Calculated properties

In the lab, ZnS (P63mc) shows a band gap of 3.91 eV (2H, 2 K, gap at Gamma). QSGW predicts that 2H-ZnS (geometry optimized with r2SCAN) has a theoretical least direct gap of 4.38 eV.
When Cs2CdSn3Se8 (P212121) is measured, the band gap is 2.16 eV (orthorhombic). HSE06+D3 predicts that orthorhombic Cs$_{2}$CdSn$_{3}$Se$_{8}$ (No. 19) has a theoretical least direct gap of 1.97 eV.
LC-ωPBE predicts that monoclinic Ba$_{2}$V$_{4}$Te$_{3}$O$_{18}$ (No. 15) (geometry optimized with r2SCAN) has a theoretical least direct gap of 9.49 eV.
r²SCANh gives orthorhombic Na$_{3}$VB$_{6}$O$_{13}$ (No. 19) a theoretical least direct gap of 4.87 eV.
Experiment gives MgF2 (P42/mnm) an optical gap of 11.8 eV (single crystal, approximate one-photon absorption edge). HSE06+D3 gives tetragonal MgF$_{2}$ a theoretical least direct gap of 9.56 eV.
HSE06 predicts that witherite (BaCO$_{3}$) has a theoretical least direct gap of 6.29 eV.
BLYP predicts that orthorhombic CsLu$_{7}$Se$_{11}$ (No. 64) has a theoretical least direct gap of 1.84 eV.
HSE06 predicts that orthorhombic PbFeO(BO$_{3}$) (No. 62) has a theoretical least direct gap of 3.56 eV.
r²SCAN0 gives rhombohedral LiBaB$_{9}$O$_{15}$ (No. 167) a theoretical least direct gap of 8.45 eV.
rVV10 gives half-Heusler YNiSb a theoretical least direct gap of 1.11 eV.
In experiments on LiB3O5 (Pna21), the band gap is 7.78 eV (298 K, direct). r²SCANh gives LBO (LiB$_{3}$O$_{5}$) a theoretical least direct gap of 8.12 eV.
As measured, Bi2S3 (Pnma) has a smallest direct gap of 1.7 eV (electrodeposited film). evGW0 predicts that orthorhombic Bi$_{2}$S$_{3}$ (geometry: r2SCAN-rVV10) has a theoretical least direct gap of 2.06 eV.